Calculated properties

PBE run on TaMoGe2Si2 (space group C2/m), (100) surface, 4.1 Å film finished: work function = 4.33 eV
BLYP run on AlRuMnTa (space group #216), copper incorporated on the manganese sublattice, 25% Cu (remark: doubtful) finished: density of states within about 0.4 eV of the Fermi level = 0.544 states/eV per atom
PBEsol run on NbCrSeS3, two-dimensional (2D) nanosheet (remark: doubtful) finished: work function = 5.38 eV
WC run on ZrMoP2 (space group Imm2), (010) surface, 6.8 Å film finished: work function = 4.31 eV
optB88-vdW run on WMoTe4 (space group Pmn21), sheet, 1 layer (remark: doubtful: it includes the strain energy of another functional's geometry) finished: formation energy = 0.02 eV/atom
PBE run on (10-10)-oriented hcp Pt surface (space group #194), 4.8 Å film finished: surface energy = 1.33 J/m2 [experiment: Pt (phase not stated): mean surface energy = 2.28 J/m² (at melting point)]
MACE-MPA-0 (machine-learned potential) run on Zr3Hf2N5 (space group #12) finished: shear modulus (Hill average) = 130.4 GPa, Young's modulus (Hill average) = 335.2 GPa, Poisson's ratio (Hill average) = 0.285, longitudinal speed of sound in a polycrystal = 6.694 km/s, transverse speed of sound in a polycrystal = 3.668 km/s, elastic Debye temperature = 531.7 K
MS2 run on Al4Sb3As (space group P-43m), neutral O interstitial, 32-atom cell, from the pure elements (remark: doubtful: it includes the strain energy of another functional's geometry) finished: formation energy = -1.99 eV